Computed values

| crystal | space group | case | theory | remark | formation energy [eV] |
|---|---|---|---|---|---|
| InGa₅N₆ | P3m1 | neutral vacant nitrogen site (site 5 of 6), 36-atom supercell, elemental reference states | PBE | - | 2.87 |
| RuGe | Pm3̄m | neutral vacant ruthenium site, Ru-rich limit, 32-atom supercell | PBEsol | doubtful | 1.42 |
| ordered Si₀.₅Ge₀.₅ | C2/m | neutral germanium antisite on the silicon site (site 1 of 3), Si-rich limit, 36-atom supercell | PBE | - | -0.03 |
| MgCd2O3 | P-3m1 | neutral Cd vacancy, 24-atom cell, from the pure elements | revTPSS | doubtful: it includes the strain energy of another functional's geometry | 4.43 |